First-principles data

formula	symmetry	functional	mass density [g/cm^3]	mean nearest-neighbour distance [Å]	lattice parameter a [Å]	lattice parameter b [Å]	lattice parameter c [Å]	conventional unit cell angle β [deg]
titanium tin platinum selenide (TiSn2PtSe8)	C2/m, #12	r²SCAN	6.068	2.564	12.90	7.736	7.361	124.1